RPBE//r2SCAN+rVV10 run on unpassivated WC(0001) terminated by W, etch step CH3Cl(g) → CH3 (on 3 W) + Cl (on 3 W) (CH3Cl breaking its C-Cl bond), lateral cell area of 0.88 nm² (remark: not checked against measurements) finished: initial-state adsorption energy E_ads (negative values indicate binding) = -0.05 eV, reaction energy with the separated reactants as the zero of energy = -2.57 eV, ΔE of the same dissociation (separated reactants → most stable product found, not necessarily bonded as written) = -2.69 eV